Formula  Symmetry  System  Functional  Remark  Result
reduced-density amorphous InGaZnO4 (ρ = 5.53 g cm⁻³)  -  O atom (bonded to 1 In, 1 Ga and 2 Zn; 2.55 Å from the defect) at interstitial H (charge -1; as H on metal; nearest metals Zn at 1.7 Å, Zn at 1.9 Å, Zn at 2.1 Å, Ga at 2.7 Å and Zn at 2.7 Å)  DFT-r2SCAN  not checked against measurements; a learned potential made the glass; usually not the lowest form at this charge; without the cell's charged background, about 0.2 eV higher per unit of positive charge; with the core hole its sign may differ  initial-state O 1s binding-energy shift (relative to its element's mean in the defect-free film) -0.38 eV; initial-state O 1s binding-energy shift (relative to the same atom without the defect) -0.23 eV
two-atom system of uncharged K and Ti in free space  -  pair energy minus the sum of the isolated-atom energies, lowest state found  scalar-relativistic PBE0  not checked against measurements  interaction energy (1.8 Å apart) 3.911 eV; interaction energy (2 Å apart) 1.860 eV; interaction energy (2.2 Å apart) 0.870 eV; interaction energy (2.4 Å apart) 0.295 eV; interaction energy (2.6 Å apart) -0.082 eV; interaction energy (2.8 Å apart) -0.326 eV
Zr(OH)3–OZr(OH)3 + H3O⁺(aq) (Zr–O acid hydrolysis, ZrO2 cluster model)  -  extra explicit H2O: 3, etchant: 1 mol/L, reaction type: hydrolysis  LC-ωPBE-D3(BJ)/SMD//B3LYP-D4  this method missed its lab check; the metal has fewer neighbors than in many solids, so may react far more easily than its film; the metal may hold too few waters; ωB97M-V's barriers on metals are below measured ones; forms with a further bridge, which can be much lower, were left out  Gibbs energy barrier at 25 °C (largest rise from the reactants or any minimum reached first) 57.5 kJ/mol; log10 of the Eyring rate per bond in s⁻¹ (25 °C, 1 mol/L of etchant) 2.7
the gas-phase dissociative ionization e⁻ + MoCp(allyl)(CO) → MoCp(allyl)⁺ + CO + 2 e⁻  -  -  B2GP-PLYP-D3(BJ)//ωB97X-D3(BJ)  not checked against measurements; a ground state's spin is unsure  thermochemical threshold energy at 0 K 8.28 eV
the reaction Al(C2H5)3F* + TaF4* → Al(C2H5)2F* + Ta(C2H5)F4* on Al-terminated Al3Ta(110)  -  -  optB88-vdW//rev-vdW-DF2  the same calculation in rev-vdW-DF2 missed its lab check; the saddle is only one stage's, and another may be higher; DFT didn't follow the whole path  activation barrier from the separately adsorbed reactants 0.63 eV
CoSi2  Fm-3m  freestanding [100]-oriented nanowire, 1.2 nm in diameter,, 48 atoms per unit cell, composition Co16Si32  DFT-r2SCAN  magnetic here, unlike the bulk, perhaps spuriously  mean change in bond length on relaxing from the ideal cut -0.2 %; largest distance between nuclei across the wire 10.8 Å
gaseous RuCl(CO)3  -  name: tricarbonylchlororuthenium  ωB97M-V//ωB97X-D3(BJ)  -  ground-state spin multiplicity 2
the reaction Al(CH3CH(CH2)CH3)Cl* → AlCl* + CH3CH(CH2)CH3* on Al/Ir-terminated IrAl(110)  -  -  RPBE//rev-vdW-DF2  -  activation barrier from the adsorbed reactant 0.87 eV
α-quartz SiO2  P3221  Ir_i, M_tot = 0 μ_B at q = -1, M_tot = 1 μ_B at q = -2, metastable state at q = -1  HISS  such barriers missed their lab check, and real ones can be far lower  classical capture barrier from the configuration-coordinate curves (electron capture at charge -1) 0.02 eV; Marcus capture barrier (electron capture at charge -1) 0.04 eV
gas-phase dissociative ionization e⁻ + α-terpinene → C9H13 (SMILES C[CH]C1=CC=C(C)CC1) + CH3⁺ + 2 e⁻  -  parent molecule: 1-isopropyl-4-methyl-1,3-cyclohexadiene  r²SCAN-D4//ωB97X-D3(BJ)  -  thermochemical threshold energy at 0 K 12.50 eV
an extra Zn atom in hydrogenated amorphous carbon (a-C:H) with 36% H  -  Fermi level at mid-gap  HSE06 on r²SCAN geometries  not checked against measurements; the glass is a bond-switching model; no lower charge was tried  most stable charge state 0.00 e
Ti-substituted Pca2₁ ZrO2, 6.25% of cation sites  -  ε = -3% (biaxial), (111) film, Zr30Ti2O64 SQS supercell, uniform P reversal, spacer and polar layers trading places  DFT-r2SCAN  not checked against measurements  switching barrier 17.6 meV per formula unit; energy of the reversed state relative to the start, with the dopants left in place 0.0 meV per formula unit; spontaneous polarization (half the charge switched along c) 59.1 μC/cm²
diamond cubic Si  -  N_i–Sb_Si complex, charge +1, spin 1/2, about Cs symmetry, nucleus: Si with 4 Si at 2.36 to 2.37 Å, 9.54 Å from the atom with the most spin  PBEsol on HSE06 geometries  sensitive to the k-mesh  net spin on the atom (in its Voronoi cell) 0.012 electrons
C_Al in RuAl(110) (top surface layer, Al/Ru-terminated)  -  C displaced from the lattice site after relaxation  rev-vdW-DF2  -  height of C above the clean surface's top atoms -0.71 Å; displacement of C from the lattice site 1.07 Å; distance from C to the nearest Ru 1.99 Å; distance from C to the nearest Al 2.13 Å; Bader charge of C -0.88 e; largest displacement of a host atom 0.20 Å
4% biaxially tensile-strained free-standing ML 2H-WSe2 containing one W_Se defect  -  -  DFT-HSE06  a charge is only barely stable  most stable charge with Fermi level in mid gap 0.00 e; highest stable charge 1 e; lowest stable charge -1 e
ordered In0.125Al0.875N  Cm  W_In, ordered alloy  DFT-HSE06  spin-orbit coupling matters here, and is left out; less sure for a partly filled d or f shell; the host's gap may be too narrow  transition level above valence band (+3/+2) 1.66 eV; transition level below conduction band (+3/+2) 2.89 eV; transition level above valence band (+2/+1) 2.31 eV; transition level below conduction band (+2/+1) 2.24 eV; transition level above valence band (+1/0) 3.79 eV; transition level below conduction band (+1/0) 0.76 eV